First-principles data

When an ordered monolayer of the alkyne C14H26 (R-C≡CH → RCC* + ½ H2, R = dodecyl) on (110) face of bare tungsten (grafting density 4.04 molecules/nm², 2 per simulation cell) is calculated with optB88-vdW on rev-vdW-DF2 geometries (remark: not checked against measurements), the monolayer formation energy per molecule from the uncoated substrate and the vapor (negative values favorable) is -4.84 eV.
We ran HSE06-D3(BJ)//r2SCAN+rVV10 with a ωB97M-V cluster correction on the etch step (*C)3SiH + HF(g) → (*C)3SiF + H2(g) (HF replacing H) on 4H-SiC(0001), with one H on each top Si atom (0.98 nm² cell) (remark: not checked against measurements; on the hexagonally stacked one of this polytype's two terraces) and found that its pre-reaction adsorption energy (negative = favorable) is -0.10 eV, its overall reaction energy (isolated reactants to isolated products) is -1.29 eV, its energy of reaction from infinitely separated reactants to surface-bound products prior to desorption is -1.33 eV and its energy required to desorb the volatile reaction product is 0.04 eV.
We ran PBEsol on r2SCAN+rVV10 geometries on a zero-bias junction of FE Hf0.5Zr0.5O2(001) (Pca2_1) with Ti-terminated TiN(111) on both sides (8 cation planes thick, ordered alloy, rock-salt TiN strained to fit the film, abrupt single-domain model, polarization counted from cubic fluorite, with 1/6 O removed for each outermost cation at its top interface, at the top electrode) (remark: the same calculation in r2SCAN+rVV10 missed its lab check; a band edge is near the Fermi level in r2SCAN+rVV10, so carriers may spill into the film; includes any change in the interface's bonding) and found that its ΔφBn on switching P from pointing toward the electrode to pointing away from it is 0.40 eV.
We ran HISS on Ir on Si's site in beta-Si3N4 (P63/m) (net spin 1 μB at charge 0 and 2 μB at charge -1) (remark: the spin is unsure) and found that its mass-weighted displacement ΔQ between charge states 0 and -1 is 1.41 amu^½ Å and its largest shift in atomic position between the relaxed 0 and -1 charge states is 0.13 Å.
When W-substituted InGaZnO4 (R3m, 11.1% of the Ga sublattice, 1.4×10²¹ cm⁻³) (crystalline, Ga and Zn in distinct layers, ordered neutral dopants, lattice constants fixed at pristine r2SCAN values, dopant site symmetry m, SOC neglected) is calculated with LAK on r2SCAN geometries (remark: not checked against measurements; another form is close in energy, and other methods may prefer it), the total magnetization per dopant atom is 2.01 μ_B, the μ(W) is 1.55 μ_B and the magnetic moment on the neighbours of W is 0.16 μ_B.
When the reaction CH2NH* → CH2* + NH* on Si-terminated TiSi(210) (axes b < c < a) is calculated with r2SCAN+rVV10//rev-vdW-DF2 (remark: the same calculation in rev-vdW-DF2 missed its lab check), the ETS − EIS, with the adsorbed reactant as initial state is 1.06 eV and the ETS relative to the gas-phase reactant is -0.70 eV.
We ran r²SCAN on an O atom (bonded to 2 In and 1 Ga; 3.87 Å from the defect) at interstitial H (charge +1; as a hydroxyl; nearest metals Zn at 2.6 Å, In at 2.6 Å, In at 2.6 Å, Zn at 3.0 Å and Ga at 3.0 Å) in amorphous 2:1:1 indium-gallium-zinc oxide (remark: such values missed their lab check; a learned potential made the glass) and found that its C_Q (e²qQ/h) of ¹⁷O is 4.89 MHz and its EFG asymmetry parameter η is 0.51.
We ran transition-state theory on r2SCAN+rVV10 on butanethiol adsorbed on O-precovered Mo(110) (θ = 0.5 ML, threefold hollows, 2×1 structure) (1.12 nm² supercell) (remark: not checked against measurements) and found that its Arrhenius parameter Ea of molecular desorption at 250 °C is 1.36 eV, its log10 of the prefactor of molecular desorption in s⁻¹ at 250 °C is 17.8, its log10 of the molecular desorption rate constant in s⁻¹ at 150 °C is 1.7, its log10 of the molecular desorption rate constant in s⁻¹ at 250 °C is 4.8, its log10 of the molecular desorption rate constant in s⁻¹ at 350 °C is 6.9 and its log10 of the molecular desorption rate constant in s⁻¹ at 450 °C is 8.4.